DFT (r2SCAN) predicts that HfZrAs2 [P63mc] has a volume per atom of 20.1 Å³ per atom.
r2SCAN+rVV10 gives NpSCl [Pmmn] a volume per atom of 25.5 Å³ per atom.
DFT (r2SCAN) predicts that the 193Ir Mössbauer spectrum of In12Ga4Ir2O15 [Pnn2] has a δ(Ir) relative to metallic Ir of -0.70 mm/s.
DFT (r2SCAN) predicts that Cs1 K1 O4 Ru1 [P2_1/m, #11] has a ΔHf of -1.48 eV atom⁻¹.
hybrid DFT (HSE06) predicts that CaSbF5 [C2/c] has a calculated minimum direct energy gap of 4.04 eV, a calculated band gap with SOC of 3.99 eV and a calculated lowest direct bandgap including spin-orbit interaction of 3.99 eV.
r2SCAN+rVV10 predicts that C12H11ClO [Cc, #9] has a 3p orbital population per Cl atom (occupied states) of 5.1 and an occupied Cl 3p band centre relative to the VBM of -3.49 eV.
r2SCAN+rVV10 predicts that TlAcI [R-3m] has a mean net atomic charge of Tl from Bader analysis of -1.01 e, a mean net atomic charge of Ac from Bader analysis of 1.77 e and a mean net atomic charge of I from Bader analysis of -0.75 e.
DFT (r2SCAN) gives Cr1 Fe3 Zr2 [P6_3/mmc, #194] a bandwidth of hyperbolic dispersion of 0.00 eV and an average interband dielectric loss factor ε″ over the 800–2500 nm band of 54.
r2SCAN+rVV10 gives Br5 Rb2 Sb1 [I4mm, #107] a mean Bader basin volume V_Bader of Rb of 29.6 Å^3, a mean Bader basin volume V_Bader of Sb of 25.0 Å^3 and a mean Bader basin volume V_Bader of Br of 39.3 Å^3.
DFT (r2SCAN) gives Al12 Ca1 Ir6 [R-3m, #166] a shear elastic modulus of 54.2 GPa, a tensile modulus of 142 GPa, a Poisson ratio of 0.31, a density ρ of 7.88 g/cm³, a bulk modulus of 127 GPa and a universal anisotropy index A^U of 0.56.
r2SCAN with spin–orbit coupling gives Ag2 Cl4 Li1 Rb1 [I222, #23] a spin-splitting energy ΔE (VB) of 0.00 meV, a VB spin-splitting coefficient α of 0.08 eV Å and a conduction band spin-splitting energy of 0.00 meV.
r2SCAN+rVV10 gives Bi2 Mg1 [C2/m, #12] an Im ε_inter at ħω = 0.5 eV of 42, an Im ε_inter at ħω = 0.75 eV of 41, an Im ε_inter at ħω = 1 eV of 42, an Im ε_inter at ħω = 1.25 eV of 32, an Im ε_inter at ħω = 1.5 eV of 28 and an Im ε_inter at ħω = 2 eV of 27.